Simulation summary

| Formula | Symmetry | Case | Theory | ΔEf [eV] |
|---|---|---|---|---|
| ordered AlAs0.4Sb0.6 | Cm | neutral missing Al atom (site 2 of 5), 70-atom cell, μi = μi(pure element) | DFT (r2SCAN) | 3.9 |